{"compound": "La₃Sc", "space_group": "No. 139", "method": "r2SCAN", "unscreened plasma energy of free electrons [eV]": 3.78, "least unscreened plasma energy over polarisations [eV]": 3.55, "lowest plasmon [eV]": 10.24, "plasmonic quality −ε1/ε2 at 633 nm": 0.70, "sunlight absorbed by an opaque piece [%]": 28, "daylight through a 10 nm film [%]": 20}
{"compound": "ordered Zr₀.₅Ti₀.₅Ga", "space_group": "No. 47", "method": "r2SCAN", "unscreened plasma energy of free electrons [eV]": 4.39, "least unscreened plasma energy over polarisations [eV]": 3.80, "lowest plasmon [eV]": 16.38, "sunlight absorbed by an opaque piece [%]": 44, "daylight through a 10 nm film [%]": 26, "width of hyperbolic range [eV]": 0.00}